amorphous InGaZnO4 (cooled at 270 K/ps), O atom (bonded to 3 Ga; 3.54 Å from the defect) at an O vacancy holding two H (charge +2; as one H on metal and a hydroxyl; the missing O was bonded to 2 Ga and 1 Zn; nearest metals Ga at 1.8 Å, Zn at 1.9 Å, Ga at 2.4 Å, In at 2.8 Å and Zn at 3.6 Å) by r2SCAN (remark: not checked against measurements; a learned potential made the glass; includes a lasting rearrangement of the glass; without the cell's charged background, about 0.2 eV higher per unit of positive charge; with the core hole its sign may differ) => initial-state O 1s core-level shift (CLS) from the mean O binding energy in the defect-free film 0.73 eV, change in the atom's initial-state O 1s binding energy on introducing the defect 0.34 eV